Computed values

Calculations on the point defect Rh_i in monoclinic HfO2 (charge 0, spin 1/2, about C1 symmetry, nucleus: Rh with 5 O at 2.11 to 2.44 Å and 2 Hf at 2.46 to 2.52 Å, part of the defect and with the most spin) with r2SCAN on HSE06 geometries (remark: transition-metal guests' couplings missed their lab check; this charge is never the stable one; the orbital term is left out, and may be large) yield an isotropic ¹⁰³Rh hyperfine coupling a of 125 MHz and an axial ¹⁰³Rh hyperfine coupling b (A∥ = a + 2b) of 22.5 MHz. With DD-PBE0 on HSE06 geometries, we obtain for the point defect Rh_Al in sapphire (Al2O3) (charge -1, spin 1/2, about C1 symmetry, nucleus: Rh with 6 O at 2.03 to 2.21 Å, part of the defect and with the most spin) (remark: transition-metal guests' couplings missed their lab check; the orbital term is left out, and may be large) an isotropic ¹⁰³Rh hyperfine coupling a of 57.9 MHz and an axial ¹⁰³Rh hyperfine coupling b (A∥ = a + 2b) of -27.3 MHz.